Within PBEsol, Rh3AgCu2Al2 [Pmmm, orthorhombic] is found to have a mean atomic volume of 13.2 Å^3/atom.
C17H15NO4 [P1, triclinic] (+2% isotropic strain within the (001) plane) was studied in rVV10 (remark: doubtful), where its hole effective mass (harmonic mean over directions) equals 6.992 m0.